| Formula | Space group | experimental value | Method | Result |
|---|---|---|---|---|
| Y$_2$CoAl$_8$ intermetallic | P4/mmm, no. 123 | - | r2SCAN meta-GGA | ρ 3.84 g/cm³; decomposition energy (negative if stable) 19 meV per atom; cohesive energy (E$_{coh}$) 4.24 eV atom⁻¹; DOS at the Fermi level 0.29 per eV per atom |
| vanadium oxide (V$_8$O) | C2/m, no. 12 | - | r2SCAN+rVV10 | ρ 6.32 g/cm³; decomposition energy (negative if stable) 11 meV per atom; cohesive energy (E$_{coh}$) 5.25 eV atom⁻¹; DOS at the Fermi level 0.89 per eV per atom |
| Yb2MgS4 | Fd-3m | - | r2SCAN meta-GGA | ρ 4.96 g/cm³; decomposition energy (negative if stable) 57 meV per atom; cohesive energy (E$_{coh}$) 4.42 eV atom⁻¹ |
| LiAg$_6$Cd intermetallic | P4/mmm, no. 123 | - | r2SCAN meta-GGA | ρ 9.22 g/cm³; decomposition energy (negative if stable) 7 meV per atom; cohesive energy (E$_{coh}$) 2.56 eV atom⁻¹; DOS at the Fermi level 0.29 per eV per atom |
| thallium scandium nitride (TlSc$_3$N$_2$) | P6$_3$/mmc, no. 194 | - | r2SCAN meta-GGA | ρ 6.68 g/cm³; decomposition energy (negative if stable) 4 meV per atom; cohesive energy (E$_{coh}$) 5.55 eV atom⁻¹; DOS at the Fermi level 0.31 per eV per atom |
| B32 NaIn | - | density 4.7 g/cm³ (B32) | r2SCAN meta-GGA | ρ 4.66 g/cm³; decomposition energy (negative if stable) -6 meV per atom; cohesive energy (E$_{coh}$) 1.99 eV atom⁻¹; DOS at the Fermi level 0.14 per eV per atom |
| BaRh$_2$Ga$_2$ intermetallic | I4/mmm, no. 139 | - | r2SCAN meta-GGA | ρ 7.73 g/cm³; decomposition energy (negative if stable) 37 meV per atom; cohesive energy (E$_{coh}$) 4.43 eV atom⁻¹; DOS at the Fermi level 0.29 per eV per atom |
| Tm6Ni2Ga | Immm | - | r2SCAN meta-GGA | ρ 9.64 g/cm³; DOS at the Fermi level 0.74 per eV per atom |
| Ca$_2$Ge$_3$O$_8$ | C2/m, no. 12 | - | r2SCAN meta-GGA | ρ 4.66 g/cm³; decomposition energy (negative if stable) 15 meV per atom; cohesive energy (E$_{coh}$) 5.30 eV atom⁻¹ |
| InSb$_2$Te$_4$ | R$\bar{3}$m, no. 166 | - | optB86b-vdW | ρ 6.50 g/cm³; decomposition energy (negative if stable) 11 meV per atom; DOS at the Fermi level 0.56 per eV per atom |
| rock-salt indium phosphide | - | InP (F-43m): cohesive energy 3.36 eV per atom (atomisation enthalpy); InP (zincblende, F-43m): density 4.789 g/cm³ | r2SCAN meta-GGA | ρ 5.84 g/cm³; decomposition energy (negative if stable) 277 meV per atom; cohesive energy (E$_{coh}$) 2.99 eV atom⁻¹; DOS at the Fermi level 0.56 per eV per atom |
| Mn$_2$CoAl intermetallic | F$\bar{4}$3m, no. 216 | - | r2SCAN meta-GGA | ρ 6.54 g/cm³; decomposition energy (negative if stable) 29 meV per atom; cohesive energy (E$_{coh}$) 3.98 eV atom⁻¹; DOS at the Fermi level 0.22 per eV per atom |
| yttrium zirconium oxide (Y$_2$ZrO$_5$) | Cmc2$_1$, no. 36 | - | r2SCAN meta-GGA | ρ 4.63 g/cm³; decomposition energy (negative if stable) 49 meV per atom; cohesive energy (E$_{coh}$) 7.30 eV atom⁻¹ |
| rock-salt cerium monosulfide | - | density 5.93 g/cm³ (cubic), cohesive energy 288.83 kcal/mol, or 6.2624 eV per atom | r2SCAN meta-GGA | ρ 5.84 g/cm³; decomposition energy (negative if stable) -193 meV per atom; cohesive energy (E$_{coh}$) 5.81 eV atom⁻¹; DOS at the Fermi level 0.85 per eV per atom |
| ordered Hg$_{0.25}$Zn$_{0.75}$Te | Pmn2$_1$, no. 31 | - | r2SCAN+rVV10 | ρ 6.36 g/cm³; decomposition energy (negative if stable) 9 meV per atom; cohesive energy (E$_{coh}$) 2.39 eV atom⁻¹ |
| Sc$_2$CoCuSn$_2$ intermetallic | Pmc2$_1$, no. 26 | - | DFT (PBEsol) | ρ 6.99 g/cm³; decomposition energy (negative if stable) 36 meV per atom; DOS at the Fermi level 0.57 per eV per atom |
| scheelite-type lithium scandium tetrafluoride | - | - | r2SCAN meta-GGA | ρ 3.42 g/cm³; decomposition energy (negative if stable) -8 meV per atom; cohesive energy (E$_{coh}$) 5.41 eV atom⁻¹ |
| ε-tetramanganese nitride | - | density 6.789 g/cm³ (X-ray density) | r2SCAN meta-GGA | ρ 6.18 g/cm³; cohesive energy (E$_{coh}$) 3.85 eV atom⁻¹; DOS at the Fermi level 0.441 per eV per atom |
| TiTa6Nb2 | P-3m1 | - | r2SCAN meta-GGA | ρ 13.59 g/cm³; decomposition energy (negative if stable) 24 meV per atom; cohesive energy (E$_{coh}$) 7.24 eV atom⁻¹; DOS at the Fermi level 1.26 per eV per atom |
| LaAuO2 | P21/m | - | r2SCAN meta-GGA | ρ 8.03 g/cm³; cohesive energy (E$_{coh}$) 5.63 eV atom⁻¹ |
| actinium tin telluride (Ac$_2$SnTe) | I4$_1$/amd, no. 141 | - | r2SCAN+rVV10 | ρ 7.48 g/cm³; decomposition energy (negative if stable) -16 meV per atom; cohesive energy (E$_{coh}$) 4.82 eV atom⁻¹; DOS at the Fermi level 0.14 per eV per atom |
| Ta$_2$Sb$_4$O$_{11}$ | P$\bar{1}$, no. 2 | - | r2SCAN meta-GGA | ρ 6.78 g/cm³; decomposition energy (negative if stable) 42 meV per atom; cohesive energy (E$_{coh}$) 5.45 eV atom⁻¹ |
| Ti4MoTe4 | I4/m | - | DFT (PBEsol) | ρ 7.19 g/cm³; decomposition energy (negative if stable) -7 meV per atom; DOS at the Fermi level 0.63 per eV per atom |
| α-cobalt sulfate | - | density 3.86 g/cm³ (α, 298 K, crystallographic) | r2SCAN meta-GGA | ρ 3.87 g/cm³; decomposition energy (negative if stable) -75 meV per atom; cohesive energy (E$_{coh}$) 4.58 eV atom⁻¹ |